DFT results

non-crystalline SiO₂ with 4.1 surface OH groups per square nanometer, reaction O-H* + MoO2Cl2 → O-MoO2Cl* + HCl at a full inhibitor layer of butylphosphonic acid (bound by BuPO3H2 + OH* → PC4H10O3* + H2O; 3.4 per nm²), less one molecule per cell,, cell footprint 1.45 nm², gas pressure set to 10 Pa | transition-state theory on HSE06-D3(BJ)//r²SCAN+rVV10 (remark: not checked against measurements; an unconfirmed saddle; one patch of a glass that a learned potential made; the separated products may be too high; the slab has a lower form; with estimated vibrations) | log10 of the site-normalized net reaction rate in s⁻¹ at 250 °C, with competing channels neglected 1.9 | log10 of the site-normalized net reaction rate in s⁻¹ at 400 °C, with competing channels neglected 1.5 | log10 of the site-normalized net reaction rate in s⁻¹ at 550 °C, with competing channels neglected 1.2
clean (110) facet of W, reaction HfCp(NMe2)3 → Hf(C5H5)(NMe2)2* + NMe2* (HfCp(NMe2)3 = (cyclopentadienyl)tris(dimethylamido)hafnium) at a full inhibitor layer of N,N-dimethylaniline (bound by PhNMe2 → C8H10N* + ½ H2; 2.0 per nm²), cell footprint 1.48 nm², gas pressure set to 10 Pa | transition-state theory on rev-vdW-DF2//r²SCAN+rVV10 (remark: not checked against measurements; from a constrained structure, not a true saddle; the final products' energy is unknown; with estimated vibrations) | log10 of the site-normalized net reaction rate in s⁻¹ at 150 °C, with competing channels neglected -76.2 | log10 of the site-normalized net reaction rate in s⁻¹ at 250 °C, with competing channels neglected -63.0 | log10 of the site-normalized net reaction rate in s⁻¹ at 350 °C, with competing channels neglected -54.0